We ran r2SCAN on the trigonal Zr₂Ni₃CuGa₂(112̄0) surface in No. 156 (6.1 Å thick) and found that its work function Φ is 4.47 eV.

When the monoclinic Co₂Ge₃O₈(100) surface in No. 12 (4.8 Å thick) is calculated with HSE06, the net spin moment is 0.46 Bohr magnetons per atom.

When tetragonal La₂Rh₄Ge₃Si in No. 115 is calculated with r2SCAN+SOC, the density of electronic states g(E) within roughly 0.4 eV on either side of the Fermi level is 0.570 states/eV per atom.

We ran PBEsol on the monoclinic Ba₂GeO₂Te₂(010) surface in No. 11 (12.8 Å thick) and found that its ionization energy is 5.05 eV.

When the trigonal discandium carbide(101̄0) surface in No. 164 (11.4 Å thick) is calculated with HSE06, the density of electronic states g(E) within roughly 0.2 eV on either side of the Fermi level is 0.651 states/eV per atom.

When Pd in Fm-3m is calculated with rMS-RPBEl, the density of electronic states g(E) within roughly 0.4 eV on either side of the Fermi level is 1.708 states/eV per atom.

We ran WC on Pb replacing Mn in quadruple perovskite YMn₃Al₄O₁₂ (1 out of 6) (remark: not the ground state; doubtful: it includes the strain energy of another functional's geometry) and found that its ΔE_sub is 3.52 eV.

We ran r2SCAN on the tetragonal CrTaC₂(110) surface in No. 123 (10.8 Å thick) (remark: doubtful: it includes the strain energy of another functional's geometry) and found that its surface energy per unit area is 1.86 J/m2.

We ran PBEsol+D3(BJ) on Ge replacing S in cubic Cu₃AsS₄ in No. 215 (1 out of 16) (remark: doubtful: it includes the strain energy of another functional's geometry) and found that its ΔE_sub is 1.48 eV.

We ran LDA on Ge substituting for Si in SrIrSi in P213 (1 in 8) (remark: doubtful: it includes the strain energy of another functional's geometry) and found that its ΔE_sub is 0.38 eV.

When a neutral missing P atom (site 3 of 4) in rhombohedral Al₇P₄As₂Sb in No. 160 (56-atom supercell, elemental reference states) is calculated with HSE06 (remark: doubtful: it includes the strain energy of another functional's geometry), the energy of formation is 4.40 eV.

When As substituting for Te (next to 1 In and 2 Sb) in a sheet of BiInSb2Te6 (1 in 12) is calculated with HSE12 (remark: doubtful), the work function Φ is 5.42 eV.

We ran HSE06 on Mn substituting for V in corundum-type V2O3 in R-3c (6.25% Mn) and found that its total spin moment ms of the cell is 34 μ_B and its largest local spin magnetic moment μ_spin is 4.382 μ_B.

When Cr replacing Ti in 1T-titanium ditelluride in No. 164 (1 out of 9) is calculated with rev-vdW-DF2, the density of electronic states g(E) within roughly 0.4 eV on either side of the Fermi level is 0.514 states/eV per atom, the spin polarisation near the Fermi level is 3.36 %, the total spin moment ms of the cell is 2.684 μ_B and the largest local spin magnetic moment μ_spin is 2.670 μ_B.

When zinc-blende cadmium sulfide is calculated with HSE06, the calculated widest gap in the density of states around EF is 2.118 eV and the calculated energy of the lowest unoccupied state relative to the highest occupied state is 2.118 eV. Experimentally, CdS (F-43m) has a band gap of 2.42 eV (sphalerite, 298 K).

When orthorhombic GaAl₃BAs₅ in No. 44 is calculated with HSE06, the average volume per atom is 20.9 Å³ per atom.